DFT results

compound & symmetry & method & E_form [eV atom⁻¹] \\
\hline
Co2GeLaN & No. 63 & PBEsol & -0.73 \\